| compound | case | functional | remark | result |
|---|---|---|---|---|
| V_O near the Si4O5N2/Si(001) interface | 1.3 Å into the Si from interface 2, total charge 0, reaction: Si-Si + H2 → Si-H + H-Si | RPBE | one path at one site in one model; not checked against measurements | ΔE‡ (forward) 0.98 eV; barrier height for the reverse reaction 1.28 eV; ΔE_rxn -0.30 eV |
| silicon dangling bond with two Si neighbors and one O neighbor, near the interface between Si(001) and HfSiO4 | 0.7 Å into the Si from interface 1, the upper (001) face of Si against HfSiO4, total charge -1, reaction: Si-H + H in a bond of the channel → bare Si + H2 | r²SCAN | one path at one site in one model; the bonds that change differ from those named; the H2 is bound to the site; the reactants have a lower arrangement; the same calculation in HSE06 missed its lab check | ΔE‡ (forward) 0.82 eV; ΔE_rxn 0.68 eV |
| C dangling bond back-bonded to three Si atoms near the interface of SiO2 on the polar faces of 4H-SiC (model 4) | 0.7 Å into the 4H-SiC from interface 2, the C face, (000-1), of 4H-SiC against SiO2, total charge 0, reaction: C• + H2 → C-H + H | HISS | one path at one site in one model; the same calculation in HSE06 missed its lab check | ΔE‡ (forward) 0.49 eV; barrier height for the reverse reaction 0.44 eV; ΔE_rxn 0.05 eV |
| near-interface arsenic dangling bond (backed by two gallium atoms and one aluminum atom) in a stack of Al2O3 on arsenic-terminated GaAs(001) | 1.0 Å into the GaAs from interface 2, the lower As-terminated (001) face of GaAs against Al2O3, total charge 0, reaction: As-H + H′2 → As-H′ + HH′ | r²SCAN | one path at one site in one model; not checked against measurements | ΔE‡ (forward) 1.53 eV; barrier height for the reverse reaction 1.71 eV; ΔE_rxn -0.18 eV |
| threefold-coordinated Si with back bonds to one Ge, one O and one Si near the interface of HfO2/SiO2 on Si-strained Si0.5Ge0.5(001) | 0.4 Å into the Si0.5Ge0.5 from interface 4, the lower (001) face of Si0.5Ge0.5 against SiO2, total charge 0, reaction: Si-H + HF → Si-F + H2 | r2SCAN+rVV10 | one path at one site in one model; not checked against measurements | ΔE‡ (forward) 1.61 eV; barrier height for the reverse reaction 2.59 eV; ΔE_rxn -0.98 eV |
| near-interface Si dangling bond with three O back-bonds at SiO2/Si(001) | 3.1 Å into the amorphous SiO2 from interface 1, total charge 0, reaction: Si-F + H2O → Si-OH + HF | RPBE | one path at one site in one model; not checked against measurements | ΔE‡ (forward) 1.57 eV; barrier height for the reverse reaction 1.20 eV; ΔE_rxn 0.37 eV |
| Si dangling bond back-bonded to three Si atoms near the Al2O3/Si(001) interface | 0.5 Å into the Si from interface 2, the lower (001) face of Si against Al2O3, total charge 0, reaction: Si-H + H′2 → Si-H′ + HH′ | r²SCAN | one path at one site in one model; the same calculation in HSE06 missed its lab check | ΔE‡ (forward) 2.57 eV; barrier height for the reverse reaction 2.47 eV; ΔE_rxn 0.10 eV |
| O vacancy near the amorphous La2O3/amorphous SiO2 interface | 1.2 Å into the amorphous SiO2 from interface 1, total charge +1, reaction: Si-H-Si → Si-Si + H on a nearby anion | HISS | one path at one site in one model; not checked against measurements | ΔE‡ (forward) 2.20 eV |
| O vacancy near the amorphous Hf0.5Zr0.5O2/amorphous SiO2 interface | 1.9 Å into the amorphous Hf0.5Zr0.5O2 from interface 1, total charge +1, reaction: H in the O vacancy → the vacancy + H on a nearby anion | HSE | one path at one site in one model; not checked against measurements | ΔE‡ (forward) 2.82 eV |
| threefold-coordinated Ga atom with one dangling bond and three N neighbours, near the interface between Al2SiO5 and GaN(0001) | 0.9 Å into the GaN from interface 1, the Ga face, (0001), of GaN against Al2SiO5, total charge 0, reaction: among the atoms of Ga• + H2, a step that breaks H-H and forms Ga-H | HSE | one path at one site in one model; a more direct path may be much lower; not checked against measurements | ΔE‡ (forward) 0.60 eV |
| a Si dangling bond (backed by two Ge and one Si) near the interface of HfO2/SiO2 on Si0.75Ge0.25(001) strained to Si | 0.6 Å into the Si0.75Ge0.25 from interface 4, the lower (001) face of Si0.75Ge0.25 against SiO2, total charge 0, reaction: Si-H + H2O → Si-OH + H2 | HSE | one path at one site in one model; not checked against measurements | ΔE‡ (forward) 1.67 eV; barrier height for the reverse reaction 1.73 eV; ΔE_rxn -0.06 eV |
| SiO2 on Si0.75Ge0.25(110) pseudomorphic to Si | Si dangling bond (backed by three Si, a centre of the Pb family) near the interface, 0.7 Å into the Si0.75Ge0.25 from interface 2, total charge 0, reaction: Si-H + H2O → Si-OH + H2 | r2SCAN+rVV10 | one path at one site in one model; the bonds that change differ from those named; the reactants have a lower arrangement; not checked against measurements | ΔE‡ (forward) 1.22 eV |
| silicon dangling bond with two Si neighbors and one O neighbor, near the interface between Si(001) and HfO2 | 0.6 Å into the Si from interface 2, the lower (001) face of Si against HfO2, total charge -1, reaction: Si-H → H in one of that atom's back bonds | r²SCAN | one path at one site in one model; a carrier stays in the bands, so the reacting atoms have another charge; the same calculation in HSE06 missed its lab check | ΔE‡ (forward) 2.01 eV; barrier height for the reverse reaction 0.08 eV; ΔE_rxn 1.93 eV |
| O vacancy near the amorphous La2O3/amorphous HfO2 interface | 0.5 Å into the amorphous HfO2 from interface 1, total charge +1, reaction: H in the O vacancy → the vacancy + H on a nearby anion | HISS | one path at one site in one model; a doubtful saddle; no saddle lies above both ends; not checked against measurements | ΔE‡ (forward) 2.80 eV; barrier height for the reverse reaction 0.00 eV |
| an O vacancy near the interface of amorphous ZrO2 on amorphous Al2O3 | 5.2 Å into the amorphous Al2O3 from interface 1, total charge 0, reaction: the O vacancy + H2 → 2 H on its cations | RPBE | one path at one site in one model; not checked against measurements | ΔE‡ (forward) 0.61 eV; barrier height for the reverse reaction 1.75 eV; ΔE_rxn -1.15 eV |
| As_2O≡Ga• centre near the interface of Al2O3 on cation-terminated In0.5Ga0.5As(001) | 0.5 Å into the In0.5Ga0.5As from interface 1, the upper cation-terminated (001) face of In0.5Ga0.5As against Al2O3, total charge 0, reaction: among the atoms of Ga• + NH3, a step that breaks N-H and forms Ga-H and Al-O | HSE | one path at one site in one model; a more direct path may be much lower; an end point may not be fully relaxed; not checked against measurements | ΔE‡ (forward) 1.78 eV |